Formula; System; Functional; Remark; Result
Si₀.₅Ge₀.₅(100) with coadsorbed OH (on every dimer Si) and H (on every dimer Ge) in an alternating-side pattern along the row; etch step (*Ge)2(*GeH)Si(OH) + HF(g) → (*Ge)(*GeH)SiF(OH) + *GeH (HF breaking the Si-Ge back bond), Si center, neighbors before reaction O (1.66 Å), Ge (2.38 Å), Ge (2.39 Å) and Ge (2.46 Å), scission of the 2.38 Å bond, 1.22 nm² cell; transition-state theory on r2SCAN+rVV10; "this method missed its lab check on barriers; one random arrangement of the alloy"; "log10 of the reaction rate per free site in s⁻¹ from the gas phase at 1 Torr and 250 °C -6.5; log10 of the reaction rate per free site in s⁻¹ from the gas phase at 1 Torr and 600 °C -2.7; base-10 logarithm of the first-order rate constant in s⁻¹ for reaction of the adsorbed reactant at 25 °C -14.1; base-10 logarithm of the first-order rate constant in s⁻¹ for reaction of the adsorbed reactant at 250 °C -2.5; base-10 logarithm of the first-order rate constant in s⁻¹ for reaction of the adsorbed reactant at 600 °C 3.7"
hydroxylated m-HfO₂(-111) with 2.3 terminal and 2.3 bridging OH groups per nm²; "reaction O-Zr(C5H5)(NMe2)2* + H2O → O-Zr(C5H5)(NMe2)(OH)* + HNMe2 (co-reactant's ligand exchange; following O-H* + ZrCp(NMe2)3 → O-Zr(C5H5)(NMe2)2* + HNMe2; the grafted Zr is bonded to two O of the surface), in-plane supercell area 1.31 nm²"; transition-state theory on rev-vdW-DF2//r2SCAN+rVV10; "r2SCAN+rVV10 missed its lab check on barriers; a higher saddle may lie on the way; the barrier may be largely the molecule's release from another site"; "log10 of the reaction rate per free site in s⁻¹ from the gas at 1 Torr and 300 °C -5.8; log10 of the reaction rate per free site in s⁻¹ from the gas at 1 Torr and 400 °C -4.7; log₁₀ of the first-order rate constant for reaction from the adsorbed state, in s⁻¹, at 100 °C -13.1; log₁₀ of the first-order rate constant for reaction from the adsorbed state, in s⁻¹, at 200 °C -7.7; log₁₀ of the first-order rate constant for reaction from the adsorbed state, in s⁻¹, at 300 °C -4.1; log₁₀ of the first-order rate constant for reaction from the adsorbed state, in s⁻¹, at 400 °C -1.6"
α-cristobalite SiO2(101) with 4.9 single silanols per nm²; "reaction O-Zr(C5H5)(NMe2)(OH)* + H2O → O-Zr(C5H5)(OH)2* + HNMe2 (co-reactant's ligand exchange; following O-H* + ZrCp(NMe2)3 → O-Zr(C5H5)(NMe2)2* + HNMe2 and then O-Zr(C5H5)(NMe2)2* + H2O → O-Zr(C5H5)(NMe2)(OH)* + HNMe2; the grafted Zr is bonded to one O of the surface), 1.63 nm² cell"; transition-state theory on HSE06-D3(BJ)//r2SCAN+rVV10; r2SCAN+rVV10 missed its lab check on barriers; "log10 of the reaction rate per free site (s⁻¹) from the gas phase at 1 Torr and 400 °C 4.9; log10 of the first-order rate constant in s⁻¹ for barrier crossing from the adsorbed state at 100 °C 9.1; log10 of the first-order rate constant in s⁻¹ for barrier crossing from the adsorbed state at 200 °C 10.2; log10 of the first-order rate constant in s⁻¹ for barrier crossing from the adsorbed state at 300 °C 10.9; log10 of the first-order rate constant in s⁻¹ for barrier crossing from the adsorbed state at 400 °C 11.4"
clean GaSb (110) facet; "reaction H2S(g) → SH* + H* (dissociative adsorption; SH goes to the Ga atom and H to the Sb atom) at two bonded surface atoms (bare Ga and bare Sb), in-plane supercell area 1.58 nm²"; transition-state theory on HSE06-D3(BJ)//r2SCAN+rVV10; r2SCAN+rVV10 missed its lab check on barriers; "log10 of the reaction rate per free site in s⁻¹ from the gas at 1 Torr and 400 °C 0.5; log10 of the reaction rate per free site in s⁻¹ from the gas at 1 Torr and 550 °C 0.9; log10 of the reaction rate per free site in s⁻¹ from the gas at 1 Torr and 700 °C 1.2; log₁₀ of the first-order rate constant for reaction from the adsorbed state, in s⁻¹, at 400 °C 4.9; log₁₀ of the first-order rate constant for reaction from the adsorbed state, in s⁻¹, at 550 °C 6.4; log₁₀ of the first-order rate constant for reaction from the adsorbed state, in s⁻¹, at 700 °C 7.4"